First-principles data

Q: What does B3LYP-D4/C-PCM give for the H$_{3}$PO$_{4}$/H$_{3}$O⁺ etching step on Si(OH)$_{2}$-O in the Si(OH)$_{2}$O(SiH$_{2}$O)$_{4}$ ring model of SiO$_{2}$, cleaving its Si-O bond in water (3 further explicit waters, etchant at 1 mol/L, its parts already together, associative path) (remark: this method missed its lab check)?
A: The increase in Gibbs energy at 25 °C across the pair of points setting the barrier in ωB97M-V is 55.6 kJ/mol.

Q: What does r2SCAN on r2SCAN+rVV10 geometries give for a Cl atom (bonded to Mo, and to Ta of the surface; Cl-Mo 2.42 Å, Cl-surface Ta 2.40 Å) of intact adsorbed MoOCl4 on clean c-TaN(100) with a distorted structure (coverage 0.65 per nm²) (remark: the thin slab distorts; the surface is metastable, as it has a lower form; partly dissociated, with a bond stretched by over 18%; at best metastable, as a reacted form is lower)?
A: The Bader atomic charge q(Cl) in the electronic ground state is -0.55 e, the Bader charge on core-ionised Cl, counting the hole's positive charge is -0.02 e and the extra electrons in the adsorbate's Bader volumes with the core hole relative to the ground state (overestimate of charge transfer) is 0.66.

Task: estimate the r2SCAN+rVV10 on rescaled PBEsol geometries result for the solute element Ag at the (111)-oriented free surface of Co (Fm$\bar{3}$m) (unreconstructed, with the B step (close-packed, with a triangular microfacet), on the vicinal (332) surface with terraces 11.3 Å wide, one Ag per 7.3 Å of step, relative to Ag in place of a top-layer Co atom in the terrace's middle) (remark: not checked against measurements).
Answer: relative energy of the solute on a step-edge Co lattice site -0.63 eV, site energy E$_{site}$ of an impurity substituting for an outermost-layer Co atom at the bottom of the step 0.78 eV, site energy as a step-attached adatom (extra Co atom referenced to the bulk) -0.56 eV and E$_{site}$ (solute adatom on the terrace, μ_Co = E$_{bulk}$ per atom) -0.14 eV

Task: estimate the LAK on r2SCAN geometries result for an O atom (bonded to 1 In, 1 Ga and 2 Zn; 2.53 Å from the defect) at interstitial H (charge -1; as H on metal; nearest metals In at 1.8 Å, Zn at 1.9 Å, Ga at 2.3 Å, In at 2.6 Å and In at 3.5 Å) in amorphous In-Ga-Zn-O (In:Ga:Zn = 2:3:1) (remark: such values missed their lab check; a learned potential made the glass; usually not the lowest form at this charge; includes a lasting rearrangement of the glass).
Answer: ¹⁷O quadrupole coupling C_Q (eQV_zz/h) -2.78 MHz

Q: What does binary-encounter-Bethe (BEB) theory on G0W0 levels//ωB97X-D3(BJ) give for gaseous GaMe2(OCH2CF3) (name: dimethyl(2,2,2-trifluoroethoxo)gallium) (remark: not checked against measurements)?
A: The electron energy at the ionization cross section maximum is 92 eV.

Q: What does HSE06 give for a Mg–N defect pair (MgHf–NO) in baddeleyite-type HfO$_{2}$ (charge 0, spin 1/2, on the O site with 3 Hf at a mean 2.08 Å, about C1 symmetry, nucleus: Mg with 6 O at 2.01 to 2.29 Å and 1 N at 2.37 Å, part of the defect, 2.37 Å from the atom with the most spin)?
A: The ²⁵Mg nuclear quadrupole coupling constant is 5.65 MHz, the asymmetry parameter of the electric-field-gradient (EFG) tensor is 0.40, the Voronoi spin population of the atom is 0.012 electrons, the s-projected spin magnetization within the atom's PAW sphere is -0.001 electrons and the N$_{d}$↑ − N$_{d}$↓ in the atom's PAW sphere is 0.002 electrons.

Task: estimate the RPBE result for a single In atom adsorbed on Rh(111) (unreacted with the surface) (remark: the same calculation in r2SCAN+rVV10 missed its lab check).
Answer: binding energy relative to the free atom (positive = bound) 2.87 eV

Task: estimate the r2SCAN ΔSCF on r2SCAN+rVV10 geometries result for a surface O atom (bonded to 4 La; 0.8 Å below the adsorbate-free surface's top heavy atom) beside reacted HCOOH (split into CHO2 (on La) and H (on O)) on bare hexagonal La2O3(0001) (coverage 0.83 per nm²) (remark: its lab check passed, but had no case like this; the substrate's O line converged slowly; other products may be lower).
Answer: initial-state part of BE(O 1s) − BE(substrate O 1s) -0.27 eV

Task: estimate the optB88-vdW//rev-vdW-DF2 result for NH$_{3}$* → NH$_{2}$* + H* on Mo(321) precovered with 7.2 Br/nm² (1.11 nm² cell) (remark: the same calculation in rev-vdW-DF2 missed its lab check on clean surfaces' barriers; any barrier to entering the layer is left out).
Answer: apparent activation energy relative to the gas-phase reactant -0.13 eV

Q: What does PBEsol on r2SCAN geometries give for vacancy-mediated Ta diffusion in ZrB$_{2}$ (P6/mmm) (on Zr's site, paired with a vacancy of Zr, rich limits set by the pure elements or spontaneous vacancies, ignoring other compounds) (remark: the same calculation in r2SCAN missed its lab check; may not be converged with the cell's size; diffusion in real samples may be far faster)?
A: The diffusion activation energy at the equilibrium vacancy concentration under Zr-rich conditions is 12.46 eV and the diffusion activation energy at the equilibrium vacancy concentration under B-rich conditions is 9.22 eV.

Q: What does RPBE//r2SCAN+rVV10 give for initially bare GaAs(110), after adsorbing 0.7 O per nm² (1.35 nm² cell) (remark: a rebuilt layer, which a real surface needn't reach; r2SCAN+rVV10 missed its lab check on level shifts)?
A: The ΔV$_{vac}$ relative to the unmodified surface, referenced to the bulk-like potential in the slab interior is -0.02 eV.

Q: What does LDA on r2SCAN+rVV10 geometries give for a free-standing (111) film of 6 cation layers cut from polar orthorhombic (Pca21) ZrO2 (polar axis c, with 1 × (OH⁻ added on the positive face and H⁺ added on the negative face), doped with 2 Gd for Zr and 1 O vacancy per 46 Å² cell, dopants in the outermost cation layer at the polarization's positive face) (remark: the same calculation in r2SCAN+rVV10 missed its lab check; includes a lasting rearrangement of the host; the doped film is only metastable with the dopants in the middle)?
A: The segregation energy (mid-film reference, negative values favorable) is -0.972 eV per Gd.

Task: estimate the ωB97M-V//ωB97X-D3(BJ) result for the gas-phase addition OsO4 + N2H4 → OsO3(NH2NH)(OH) (remark: not checked against measurements; part of the path wasn't followed, so the barrier may be higher).
Answer: activation enthalpy at 298 K relative to the separated reactants on the singlet surface 106.7 kJ/mol

Task: estimate the RPBE at r2SCAN's lattice result for Sc on Si's site next to Si on C's site in 4H-SiC (P63mc) (4H polytype, charge +3, Cs symmetry, local vibrational mode: the 2nd highest of 3, mostly of atoms other than the defect's Si, in a phonon gap) (remark: its lab check passed, but had no case like this).
Answer: harmonic vibrational wavenumber 688 cm⁻¹

Q: What does r2SCAN+rVV10 give for dimethylamine adsorbed on an adsorbate-free Re(0001) surface (coverage 0.95 per nm², intact)?
A: The shortest bond from adsorbate N to surface Re is 2.30 Å and the largest C-N bond length change, adsorbed minus free molecule is 0.023 Å.

Task: estimate the PBEsol result for Mo substituting for Si at the (114)[1-10] symmetric tilt grain boundary in C11b WSi2 (one solute atom per 0.82 nm²) (remark: not checked against measurements).
Answer: solute binding energy at the most stable site relative to a substitutional site in bulk WSi$_{2}$, negative if bound -3.15 eV

Q: What does r2SCAN give for an O atom (bonded to 3 Ga; 3.01 Å from the defect) at an O vacancy (charge 0; the missing O was bonded to 3 Ga; nearest metals Ga at 1.5 Å, Ga at 1.7 Å, Ga at 2.4 Å, Ga at 3.1 Å and Ga at 3.4 Å) in amorphous Ga-Zn oxide (Ga:Zn = 5:1) (remark: such values missed their lab check; a learned potential made the glass)?
A: The ¹⁷O quadrupole coupling C_Q (eQV_zz/h) is 5.39 MHz and the EFG tensor asymmetry is 0.51.

Task: estimate the r2SCAN result for a Ga atom (bonded to 4 O; 3.73 Å from the defect) at an O vacancy with one H 3.7 Å away (charge -1; as H on metal; the missing O was bonded to 2 Ga and 1 Zn; the metals nearest to the vacant site are Zn at 1.4 Å, In at 1.9 Å, Zn at 2.3 Å, Ga at 3.0 Å and Zn at 3.3 Å) in amorphous In-Ga-Zn-O (In:Ga:Zn = 1:1:2) (remark: such values missed their lab check; a learned potential made the glass; metals trap two of the electrons, and in HSE06 such forms are almost never as stable as charge +1).
Answer: ⁷¹Ga quadrupole coupling constant (C_Q) -10.9 MHz and EFG tensor asymmetry 0.52

Task: estimate the HSE06 on r2SCAN geometries result for a Ga atom (bonded to 4 O; 3.73 Å from the defect) at interstitial H (charge +1; as a hydroxyl; nearest metals In at 2.5 Å, Ga at 2.6 Å, In at 2.7 Å, In at 2.7 Å and In at 2.7 Å) in amorphous In-Ga-Zn-O (In:Ga:Zn = 3:1:1) (remark: such values missed their lab check; a learned potential made the glass).
Answer: ⁷¹Ga quadrupole coupling constant (C_Q) 13.2 MHz

Task: estimate the binary-encounter-Bethe (BEB) theory on G0W0 levels//ωB97X-D3(BJ) result for gaseous CoOCl (name: chlorooxocobalt) (remark: not checked against measurements).
Answer: 12 eV total electron ionisation (EI) cross-section 0.0742 Å², 15 eV total electron ionisation (EI) cross-section 0.957 Å², 20 eV total electron ionisation (EI) cross-section 2.64 Å², 30 eV total electron ionisation (EI) cross-section 4.99 Å², 50 eV total electron ionisation (EI) cross-section 7.20 Å² and 70 eV total electron ionisation (EI) cross-section 7.89 Å²

Task: estimate the r2SCAN+rVV10//rev-vdW-DF2 result for the Langmuir–Hinshelwood step cyclo[C(CH$_{2}$)CHCHCHCH](a) + O(a) → cyclo[C(CH)CHCHCHCH](a) + OH(a) over Ir(100) (remark: the same calculation in rev-vdW-DF2 missed its lab check).
Answer: E$_{act}$ vs. separately adsorbed reactants 1.30 eV

Q: What does LDA give for an antiparallel bilayer of CdI2-type ZnBr2 on HfSe2 sliding from AbC AcB to AbC BaC stacking (sites lettered from the bottom, anions in capitals, strained to a common lattice) (remark: not checked against measurements)?
A: The lattice constant is 3.666 Å, the shift in the vacuum electrostatic potential step, Δ(V$_{above}$ − V$_{below}$) is -105.2 mV, the reversible 2D polarisation P$_{⊥}$ (half the absolute change in perpendicular dipole moment per unit area) is 0.466 pC/m, the energy barrier for layer sliding, leaving AbC AcB stacking is 19.18 meV per unit cell, the area-normalized sliding barrier from AbC AcB stacking is 1.648 meV/Å^2 and the energy barrier for layer sliding, leaving AbC BaC stacking is 5.95 meV per unit cell.

Q: What does HSE06 give for a Cu atom occupying a Nb lattice site (CuNb) in B-Nb$_{2}$O$_{5}$ (C2/c) (with the pure elements as reservoirs) (remark: a hybrid suits this metal reservoir poorly; not checked against measurements)?
A: The formation energy E$_{f}$ of the defect with charge -4 for a Fermi level at the top of the valence band is 20.06 eV.

Q: What does HSE06 give for a C–Mg defect pair (CO–MgZr) in monoclinic ZrO$_{2}$ (charge +1, spin 1/2, on the O site with 3 Zr at a mean 2.09 Å, about C1 symmetry, nucleus: Mg with 4 O at 1.95 to 2.05 Å and 1 C at 2.10 Å, part of the defect, 2.1 Å from the atom with the most spin) (remark: this charge is never the stable one; the sign means little, as η is near 1)?
A: The ²⁵Mg nuclear quadrupole coupling constant is 7.75 MHz and the asymmetry parameter of the electric-field-gradient (EFG) tensor is 0.91.

Q: What does ωB97X-D3(BJ) give for the reaction of TaH$_{3}$(CH$_{3}$O)$_{2}$ with H$_{2}$ to form TaH$_{4}$(CH$_{3}$O) and CH$_{3}$OH in the gas phase?
A: The R_Ta–O (reacting bond in reactant 1) is 1.86 Å, the Ta–O Mayer bond order in the first reactant (reacting bond) is 1.14, the Hirshfeld partial charge on the Ta atom of the first reactant is 0.59 e, the hydrogen-hydrogen internuclear separation in the reacting bond of the second reactant is 0.76 Å and the bond order (Mayer) of the second reactant's H-H bond involved in the reaction is 1.00.

Task: estimate the HSE06 result for Ga adatom on free-standing monolayer 2H-MoS$_{2}$ (remark: such sites, shapes and spins missed their lab check).
Answer: spin magnetic moment per supercell, charge state +1 0.0 Bohr magnetons, nearest-neighbour Ga–S distance in charge state +1 2.76 Å, Ga height above the top atomic layer in charge state +1 2.05 Å, Bader charge on Ga (q = +1) 0.76 e, spin magnetic moment per supercell, charge state 0 1 Bohr magnetons and nearest-neighbour Ga–S distance in charge state 0 2.70 Å

Q: What does ωB97M-V//ωB97X-D3(BJ) give for the gas-phase protolysis W(CH3O)Cl4 + CH3OH → W(CH3O)2Cl3 + HCl?
A: The Eckart tunneling correction factor for the highest transition state at 100 °C is 1, the Eckart tunneling correction factor for the highest transition state at 200 °C is 1, the Eckart tunneling correction factor for the highest transition state at 300 °C is 1 and the Eckart tunneling correction factor for the highest transition state at 400 °C is 1.

Q: What does PBEsol (partly with r2SCAN force constants) + T-matrix and Boltzmann transport give for Nb on Zn's site in ZnInGaO4 (R3m) (ordered model, charge +3, no free-carrier scattering, 1e20 defects/cm³) (remark: the same calculation in r2SCAN missed its lab check on dopants that give free carriers; the defect's scattering is probably a little low; the real, disordered material conducts heat much less well)?
A: The mean defect-induced phonon scattering rate at 0.5 THz is 0.059 ns⁻¹ and the mean defect-induced phonon scattering rate at 1 THz is 1.5 ns⁻¹.

Task: estimate the rev-vdW-DF2 result for Si$_{2}$H$_{6}$* → SiH$_{3}$SiH$_{2}$* + H* on NbSi$_{2}$(10$\bar{1}$2), Si-terminated, 3.9 N(CH$_{3}$)$_{2}$ nm⁻² precoverage (1.53 nm² cell) (remark: this method missed its lab check on clean surfaces' barriers; the layer rearranges into a higher form than its reference, and a lower one may exist).
Answer: apparent activation energy relative to the gas-phase reactant -0.31 eV and ΔΔE_TS (covered − clean, each vs. gas phase) 0.66 eV

Q: What does harmonic transition-state theory on optB88-vdW//rev-vdW-DF2 give for the reaction SiCl3CH3* → CH3* + SiCl3* on Si/Ti-terminated Ti5Si3(0001) (remark: the same calculation in rev-vdW-DF2 missed its lab check on barriers; the program warned about an electronic state; only an estimate, as no saddle converged)?
A: The log10 k$_{fwd}$ (s⁻¹) at 200 °C is 11.0, the log10 k$_{fwd}$ (s⁻¹) at 300 °C is 11.4, the log10 k$_{fwd}$ (s⁻¹) at 400 °C is 11.7, the log10 of the site-normalized backward rate constant in s⁻¹ at unit coverages, 300 °C is -8.3 and the log10 γ at 300 °C, γ = reaction probability per gas-surface collision is 0.0.

Q: What does RPBE give for interfacial Cu replacing Co in the CSL-matched B20 CoSi(001)/TaN(0001) interface with Ta-terminated WC-type TaN (one solute atom per 1.54 nm², matched at 8:21 surface cells, rotated by 0°, TaN strained by -0.5% and -1.5%) (remark: not checked against measurements; an idealized interface, with no sites tried inside the TaN; the interface was relaxed in a higher electronic state)?
A: The solute binding energy at the most stable site relative to a substitutional site in bulk CoSi, negative if bound is -0.58 eV.

Task: estimate the harmonic transition-state theory on RPBE//rev-vdW-DF2 result for Al(CH$_{3}$)Cl$_{2}$* → Al(CH$_{3}$)Cl* + Cl* on the Al-terminated NiAl(100) surface.
Answer: log10 k$_{fwd}$ (s⁻¹) at 200 °C 10.7, log10 k$_{fwd}$ (s⁻¹) at 300 °C 11.1, log10 k$_{fwd}$ (s⁻¹) at 400 °C 11.4, log10 of the site-normalized backward rate constant in s⁻¹ at unit coverages, 300 °C 10.6 and log10 γ at 300 °C, γ = reaction probability per gas-surface collision 0.0